DFT results

SiH3Br(a) → SiH3(a) + Br(a) on the Mo(111) facet by r2SCAN+rVV10//rev-vdW-DF2 (remark: not checked against measurements) -> energy change of the surface reaction, each species adsorbed on its own -2.49 eV
the reaction SiCl2F* → SiCl2* + F* on Si-terminated hexagonal MoSi2(10-11) by optB88-vdW//rev-vdW-DF2 (remark: not checked against measurements) -> energy change of the surface reaction, each species adsorbed on its own -0.27 eV
the reaction O3* → O2* + O* on Ru(10-15) by optB88-vdW//rev-vdW-DF2 (remark: not checked against measurements) -> energy change of the surface reaction, each species adsorbed on its own -3.36 eV
dried amorphous SiO2 surface exposing strained Si sites (free OH density 1.4 nm⁻²), reaction SiH4 → SiH3* + H* (opening one of the surface's Si-O bonds), 1.45 nm² supercell by ωB97M-V//r2SCAN+rVV10 with a CCSD(T) cluster correction (remark: not checked against measurements; one patch of a glass that a learned potential made; the slab has a lower form) -> ΔE, separated reactants → adsorbed products -1.53 eV
the reaction Si2Cl6* → SiCl2SiCl3* + Cl* on Ni/Si-terminated NiSi(111) precovered with 2.6 Si per nm², 1.16 nm² cell by r2SCAN+rVV10//rev-vdW-DF2 (remark: not checked against measurements) -> energy change of the surface reaction, each species adsorbed on its own -1.03 eV
clean Si(001) 2×1, reaction GeH3SiH3(g) → GeH3* + SiH3* (dissociative adsorption; the two halves go to opposite ends of two neighbouring dimers) at whichever two nearby dimer atoms give the lowest path (bare Si and bare Si), 2.36 nm² surface cell by r2SCAN+rVV10 (remark: not checked against measurements; other bonds change too) -> energy of the product relative to the separated reactants -3.46 eV
clean W(110) surface, reaction HfCl4 → HfCl3* + Cl* at a full inhibitor layer of isopropanol (bound by iPrOH → C3H7O* + ½ H2; 4.0 per nm²), less one molecule per cell,, 1.48 nm² supercell by r2SCAN+rVV10 (remark: not checked against measurements) -> ΔE, separated reactants → adsorbed products -2.61 eV
N2H4(a) → NH2NH(a) + H(a) on the Rh(111) facet by RPBE//rev-vdW-DF2 (remark: not checked against measurements) -> energy change of the surface reaction, each species adsorbed on its own -0.28 eV
reaction Ni(iPr-amd)2* → Ni(CH3CH(CH3)NC(CH3)NC(CH3)CH3)(iPr-amd)* + H* on Al/Ni-terminated NiAl(110), iPr-amd: N,N'-diisopropylacetamidinate by optB88-vdW//rev-vdW-DF2 (remark: this method puts whole depositions too far uphill) -> energy change of the surface reaction, each species adsorbed on its own -0.47 eV
dissociation of adsorbed Al(C2H5)Cl into adsorbed Al(C2H5) and an adsorbed Cl atom on Al-terminated γ-TiAl(110) by rev-vdW-DF2 (remark: this method puts whole depositions too far uphill) -> energy change of the surface reaction, each species adsorbed on its own 0.15 eV
reaction Ir(MeCp)(cod)* → Ir(cyclo[CCH2CH2CHCHCH2CH2CH])(MeCp)* + H* on Ir(111), cod: 1,5-cyclooctadiene by optB88-vdW//rev-vdW-DF2 (remark: this method puts whole depositions too far uphill) -> energy change of the surface reaction, each species adsorbed on its own -2.48 eV
reaction SiCl* + H* → HCl* + Si* on Si-terminated Mo5Si3(110) by RPBE//rev-vdW-DF2 (remark: not checked against measurements) -> energy change of the surface reaction, each species adsorbed on its own 1.61 eV
a-HfO2 with an OH site density of 6.7 sites/nm², reaction [CHO2]* + HfCl4 → Cl* + [CHO2]HfCl3* at a full inhibitor layer of HCOOH (bound by HCOOH + OH* → CHO2* + H2O; 6.7 per nm²), less one molecule per cell,, 1.19 nm² supercell by optB88-vdW//r2SCAN+rVV10 (remark: not checked against measurements; in the adsorbed product the ligand only bridges to the surface; one patch of a glass that a learned potential made; other bonds change too) -> ΔE, separated reactants → adsorbed products -1.27 eV
dissociation of adsorbed AlH3Br into AlH2Br* and H* on Al-terminated Al3Ti(110) by RPBE//rev-vdW-DF2 (remark: this method puts whole depositions too far uphill) -> energy change of the surface reaction, each species adsorbed on its own -0.12 eV
otherwise H-covered GaN(0001), reaction NH2* + H* → NH3(g) (recombinative desorption) at two neighbouring top atoms (In-NH2 and Ga-H), H on three top atoms in four, 1.05 nm² cell by rev-vdW-DF2//r2SCAN+rVV10 (remark: not checked against measurements; the surface rearranged as it relaxed) -> reaction energy to the separated products 1.75 eV, reaction energy ΔE before by-product desorption, products adsorbed 0.10 eV, E_des of the gaseous product 1.66 eV
the reaction Cu(CH3N(CH3)CH2C(CH3)O)(dmap)* → Cu(dmap)* + CH3N(CH3)CH2C(CH3)O* on Cu(111), dmap: 1-dimethylamino-2-propoxide by RPBE//rev-vdW-DF2 (remark: this method puts whole depositions too far uphill) -> energy change of the surface reaction, each species adsorbed on its own 0.32 eV
amorphous Al2O3 with 7.2 OH per nm², reaction PhSH → SPh* + H* (by S-H scission; PhSH = benzenethiol), 1.11 nm² cell by r2SCAN+rVV10 (remark: not checked against measurements; one patch of a glass that a learned potential made; the slab has a lower form) -> ΔE, separated reactants → adsorbed products -0.91 eV